Calculated properties

We ran GGA-PBE on the (010) surface plane of hafnium titanate (HfTiO4) (P21/m) (t_film = 7.3 Å) and found that its mean distance to the nearest neighbour is 1.881 Å, its distance between the film's outermost nuclei is 6.368 Å and its shortest distance between two atoms is 1.801 Å.

When a thin (110)-oriented layer of gallium bismuthide (GaBi) (~13 Å thick, outermost Bi replaced by Sb) is calculated with GGA-PBEsol, the mean distance to the nearest neighbour is 2.699 Å, the height between the outermost atoms is 11.56 Å and the distance from a replaced site to the nearest atom of the rest of the film is 2.663 Å.

We ran GGA-PBE on the (100) surface of NiFe (C2/m) (12.3 Å film) and found that its mean distance to the nearest neighbour is 2.458 Å, its distance between the film's outermost nuclei is 10.22 Å and its shortest distance between two atoms is 2.445 Å.

We ran GGA-PBE on the orthorhombic nickel germanide(010) surface (t_film = 5.2 Å) and found that its mean distance to the nearest neighbour is 2.332 Å, its distance between the film's outermost nuclei is 3.359 Å and its shortest distance between two atoms is 2.329 Å.

When the (001) surface of TiNiGe (Pnma) (3.5 Å film) is calculated with GGA-PBEsol, the mean distance to the nearest neighbour is 2.396 Å, the distance between the film's outermost nuclei is 2.306 Å and the shortest distance between two atoms is 2.291 Å.

We ran GGA-PBEsol on the ZrCo2Si2(100) surface (I4/mmm) (t_film = 3.7 Å) and found that its mean distance to the nearest neighbour is 2.309 Å, its distance between the film's outermost nuclei is 2.457 Å and its shortest distance between two atoms is 2.213 Å.

When the TaVO4(010) surface (Cmmm) (t_film = 13.5 Å) is calculated with GGA-PBE, the mean distance to the nearest neighbour is 1.973 Å, the distance between the film's outermost nuclei is 12.81 Å and the shortest distance between two atoms is 1.927 Å.

We ran GGA-PBEsol on the orthorhombic palladium monogermanide(001) surface (t_film = 12.4 Å) and found that its mean distance to the nearest neighbour is 2.488 Å, its distance between the film's outermost nuclei is 11.41 Å and its shortest distance between two atoms is 2.468 Å.

We ran GGA-PBEsol on the Ti2SiGe(010) surface (Cmmm) (t_film = 4.3 Å) and found that its mean distance to the nearest neighbour is 2.610 Å, its distance between the film's outermost nuclei is 2.191 Å and its shortest distance between two atoms is 2.582 Å.

We ran GGA-PBEsol on the Fe2ThCSi(100) surface (Cmcm) (t_film = 7.7 Å) and found that its mean distance to the nearest neighbour is 2.048 Å, its distance between the film's outermost nuclei is 5.875 Å and its shortest distance between two atoms is 1.757 Å.

We ran GGA-PBEsol on the CoTiSi(10-10) surface (P-62m) (t_film = 15.5 Å) and found that its mean distance to the nearest neighbour is 2.385 Å, its distance between the film's outermost nuclei is 14.39 Å and its shortest distance between two atoms is 2.267 Å.

We ran GGA-PBE on the zinc-blende indium bismuthide(110) surface (t_film = 7.3 Å) and found that its mean distance to the nearest neighbour is 2.959 Å, its distance between the film's outermost nuclei is 5.388 Å and its shortest distance between two atoms is 2.954 Å.